Simulation summary

When orthorhombic PtSi (#62) ((100) biaxial strain, ε = -1.5%) is calculated with HSE06, the density of states within about 0.2 eV of the Fermi level is 0.197 states/eV per atom, the energy relative to the unstrained cell is 7.729 meV/atom and the mean in-plane stress, positive in tension is -5.484 GPa.
We ran vdW-DF-cx on OsOCl₂ (#71) and found that its lowest optical phonon at the zone centre (negative if imaginary) is 143.0 cm⁻¹.
When MgHg₂ZnSe₄ (#160) (uniaxial strain ε = +2.4% along [0001]) is calculated with r2SCAN+SOC, the energy relative to the unstrained cell is 3.227 meV/atom and the uniaxial stress, positive in tension is 1.637 GPa.
When Ca2IrCuC (P4/mmm) is calculated with vdW-DF-cx, the volume is 19.0 Å³/atom.